First-principles data

compound	symmetry	case	functional	theoretical energy band gap [eV]
Sc5InN6	R3	on the lattice of InGa5N6	r2SCAN	3.7